Computed values

With r2SCAN with HSE06 band edges, we obtain for N substituting for C in 4H-SiC in P63mc (2b position, fractional coordinates 1/3, 2/3, 0.44) (remark: further charges may be stable) a transition level below conduction band (+1/0) of 0.05 eV. When SiC (4H, P63mc) is measured, the defect level below the conduction band is 47 meV (single crystal, for N, donor, hexagonal site, Nd 1.2e17 cm-3, photoconductivity onset).
Calculations on Sb substituting for Sn in tetragonal rutile SnO2 with r2SCAN with HSE06 band edges yield a transition level below conduction band (+1/0) of 0.02 eV. As measured, SnO2 (P42/mnm) has a defect level below the conduction band of 35 meV (for Sb, donor).